r²SCAN+rVV10 run on potassium aluminate (Fd-3m, no. 227) finished: magnetic moment per atom = 0.0 Bohr magnetons per atom
r²SCAN+rVV10 run on Y2CI2 (P-3m1) finished: magnetic moment per atom = 0.0 Bohr magnetons per atom
HSE06+D3 run on In4Sb2Se9 (P21/m, no. 11) finished: magnetic moment per atom = 0.0 Bohr magnetons per atom
HSE run on ZnNiGe2O6 (C2/c) finished: magnetic moment per atom = 0.0 Bohr magnetons per atom
r²SCAN+rVV10 run on ScHf3Si4 (Pm, no. 6) finished: magnetic moment per atom = 0.0 Bohr magnetons per atom
r²SCAN+rVV10 run on Mg(ClO4)2·2H2O (C2/m, no. 12) finished: magnetic moment per atom = 0.0 Bohr magnetons per atom
r²SCAN run on Ba3(BO3)P (P63/mmc, no. 194) finished: magnetic moment per atom = 0.0 Bohr magnetons per atom
GGA-PBEsol run on Hf2PdSb3 (P-4m2) finished: magnetic moment per atom = 0.0 Bohr magnetons per atom